Calculated properties

| Formula | Symmetry | Functional | Hill shear modulus [GPa] | Isotropic Young's modulus in the Voigt–Reuss–Hill (VRH) scheme [GPa] | C11 [GPa] | C12 [GPa] | C44 [GPa] | Poisson's ratio (Voigt–Reuss–Hill average) |
|---|---|---|---|---|---|---|---|---|
| GeHfO4 | F-43m | DFT (PBE) | 17.80 | 50.32 | 112.0 | 88.95 | 23.82 | 0.413 |
| SnPb3Te4 | Pm-3m | GFN1-xTB (tight binding) | 54.89 | 139.4 | 340.6 | -18.52 | 17.52 | 0.270 |